Calculated properties

Co8Se3S13 in P1 by the study of a magnetic slab (r2SCAN) => calculated band gap of the semiconducting spin channel at the surface 1.60 eV
Heusler Co2MnSi in Fm-3m by the study of a magnetic slab (r2SCAN) => calculated band gap of the semiconducting spin channel at the surface 0.00 eV [observed: band gap = 0 eV (full-Heusler, metallic, no gap)]